DFT results

## bare α-Al2O3(0001), surface Al atom (bonded to 3 O, and to Cl of the adsorbate; 0.3 Å above the adsorbate-free surface's top heavy atom) beside intact adsorbed WOCl4, coverage 0.73 per nm²
r2SCAN+rVV10 results
remark: partly dissociated, with a bond stretched by over 18%; at best metastable, as a reacted form is lower; a bond of the surface opens
shortest Al–O bond: 1.72 Å
longest Al–O bond length: 1.74 Å
surface–adsorbate Al–Cl bond length: 2.44 Å